Calculations on a via-interface model of hcp Ru(0001) below and above 11 atomic planes of Ta-terminated rock-salt TaN(111) (written from the bottom layer up, lattice-matched with 4:3:4 surface cells, strains up to 0.3%, close-packed rows misoriented by 30° at the lower interface and 30° at the upper) with PBEsol (remark: the same calculation in r2SCAN missed its lab check; an idealized interface) yield a work of adhesion (between the TaN and the upper Ru) of 6.06 J/m².

With RPBE, we obtain for the CsCl-type RuAl(110) / 6 atomic planes of rock-salt TiN(001) / CsCl-type RuAl(110) junction (written from the bottom layer up, lattice-matched with 7:10:7 surface cells, strains up to 0.9%, close-packed rows misoriented by 9° at the lower interface and 9° at the upper) (remark: the same calculation in r2SCAN missed its lab check; an idealized interface) a work of adhesion (between the TiN and the upper RuAl) of 1.56 J/m².

With RPBE, we obtain for the fcc Cu(111) / D513 Pd2Al3(11-20) junction (written bottom/top, 20:3 surface unit cells matched, mismatch strain up to 1.1%, each crystal twisted by 13° from the previous one (close-packed rows)) (remark: the same calculation in r2SCAN missed its lab check; an idealized interface) a work of adhesion (between the lower Cu and the upper Pd2Al3) of 1.84 J/m².

Calculations on the fcc Rh(111)/bcc W(110)/fcc Rh(111) trilayer with a spacer 2 atomic planes thick (stacking sequence from the bottom, 6:5:6 surface-cell match, coherency strain at most 2.6%, relative azimuthal rotation of close-packed rows between neighbours 19° then 19°, untwinned leads of identical orientation) with RPBE (remark: the same calculation in r2SCAN missed its lab check; an idealized interface) yield a work of adhesion (between the W and the upper Rh) of 4.36 J/m².

Calculations on the D023 Al3Zr(114) / 7 atomic planes of N-terminated rock-salt TiN(111) / D023 Al3Zr(114) junction (bottom to top, 1:8:1 surface-cell matching, strain up to 3.6%, close-packed rows parallel, leads aligned) with RPBE (remark: the same calculation in r2SCAN missed its lab check; an idealized interface) yield a work of adhesion (between the TiN and the upper Al3Zr) of 3.35 J/m².

Calculations on the fcc Ir(111) / one sheet of 2H-TaS2 / fcc Ir(111) junction (listed from the bottom up, matched at 13:9:13 surface cells, strained by up to 1%, each crystal's close-packed rows turned from the last one's by 14° then 14°, the two leads twinned, taking the sheet's zigzag rows) with vdW-DF-cx (remark: the same calculation in r2SCAN missed its lab check; an idealized interface) yield a work of adhesion (between the 2H-TaS2 and the upper Ir) of 1.69 J/m².

With RPBE, we obtain for the CsCl-type NiAl(110) / 4 atomic planes of Mo2N (fcc metal with ordered N in half of its octahedral holes)(001) / CsCl-type NiAl(110) junction (written from the bottom layer up, lattice-matched with 3:2:3 surface cells, strains up to 3.2%, close-packed rows misoriented by 11° at the lower interface and 11° at the upper) (remark: the same calculation in r2SCAN missed its lab check; an idealized interface) a work of adhesion (between the Mo2N and the upper NiAl) of 1.86 J/m².

Calculations on the junction with 2 atomic layers of NaCl-type TiN(001) sandwiched between bcc W(110) electrodes (written from the bottom layer up, lattice-matched with 15:12:15 surface cells, strains up to 2.2%, close-packed rows misoriented by 8° at the lower interface and 8° at the upper) with PBEsol (remark: the same calculation in r2SCAN missed its lab check; an idealized interface) yield a work of adhesion (between the TiN and the upper W) of 2.42 J/m².

Calculations on the hcp Ru(0001) / C2/m CuAl(010) junction (written bottom/top, 11:1 surface unit cells matched, mismatch strain up to 2.7%, each crystal twisted by 5° from the previous one (close-packed rows)) with r2SCAN (remark: this method missed its lab check; an idealized interface; a lower structure may exist) yield a work of adhesion (between the lower Ru and the upper CuAl) of 4.12 J/m².

With PBEsol, we obtain for the D022 Al3Ti(112) / 4 atomic planes of hcp Ru(0001) / D022 Al3Ti(112) junction (written from the bottom layer up, lattice-matched with 3:13:3 surface cells, strains up to 2.6%, close-packed rows misoriented by 19° at the lower interface and 19° at the upper, upper lead a twin of the lower) (remark: the same calculation in r2SCAN missed its lab check; an idealized interface) a work of adhesion (between the Ru and the upper Al3Ti) of 4.30 J/m².

With r2SCAN, we obtain for the hcp Ru(0001) / 1 atomic plane of hcp Ti(0001) / hcp Ru(0001) junction (written from the bottom layer up, lattice-matched with 16:13:16 surface cells, strains up to 1.5%, close-packed rows misoriented by 14° at the lower interface and 14° at the upper) (remark: this method missed its lab check; an idealized interface) a work of adhesion (between the Ti and the upper Ru) of 5.13 J/m².

With RPBE, we obtain for the fcc Cu(111) / 3 atomic planes of Ta-terminated rock-salt TaN(111) / fcc Cu(111) junction (listed from the bottom up, matched at 13:9:13 surface cells, strained by up to 1.5%, each crystal's close-packed rows turned from the last one's by 14° then 14°, the two leads twinned) (remark: the same calculation in r2SCAN missed its lab check; an idealized interface) a work of adhesion (between the TaN and the upper Cu) of 3.21 J/m².

Calculations on the fcc Ir(111) / L12 Al3Sc(111) junction (written bottom/top, 13:3 surface unit cells matched, mismatch strain up to 1.1%, each crystal twisted by 16° from the previous one (close-packed rows)) with RPBE (remark: the same calculation in r2SCAN missed its lab check; an idealized interface) yield a work of adhesion (between the lower Ir and the upper Al3Sc) of 3.57 J/m².

With PBEsol, we obtain for a via-interface model of hcp Ru(0001) below and above 15 atomic planes of N-terminated rock-salt TiN(111) (written from the bottom layer up, lattice-matched with 9:7:9 surface cells, strains up to 1.6%, close-packed rows misoriented by 19° at the lower interface and 19° at the upper) (remark: the same calculation in r2SCAN missed its lab check; an idealized interface) a work of adhesion (between the TiN and the upper Ru) of 3.19 J/m².

With r2SCAN, we obtain for the C54 TiSi2(001) / 4 atomic planes of Mo2N (fcc metal with ordered N in half of its octahedral holes)(001) / C54 TiSi2(001) junction (bottom crystal first, 7:8:7 matched surface cells, up to 2% strain, close-packed rows rotated 14° in the second crystal and 14° from those in the third, indexed with a < b < c) (remark: this method missed its lab check; an idealized interface; it has moments that may be an artifact) a work of adhesion (between the Mo2N and the upper TiSi2) of 3.08 J/m².

Calculations on the bcc Mo(110) / L12 Al3Lu(111) junction (bottom layer first, 18 lower to 4 upper surface cells, strain at most 2.3%, close-packed rows parallel) with RPBE (remark: the same calculation in r2SCAN missed its lab check; an idealized interface) yield a work of adhesion (between the lower Mo and the upper Al3Lu) of 3.16 J/m².